Calculated properties

r2SCAN gives ordered Zr0.5Ti0.5O2 (space group Pmma) (-4.5% biaxial strain in the (001) plane) a lowest zone-center optical phonon frequency (negative if imaginary) of -134.1 cm⁻¹, an ε_∞ (isotropic average) of 4.941 and a static refractive index n(0) averaged over directions of 2.223. As measured, Zr0.5Ti0.5O2 (Pbcn) has a refractive index of 2.2 (film, at 500 nm).
PW91 gives TaRu (space group R-3m) an average DOS within approximately ±0.2 eV of the Fermi level of 1.196 states/eV per atom and a mean magnitude of the group velocity on the Fermi surface of 4.343 10⁵ m/s.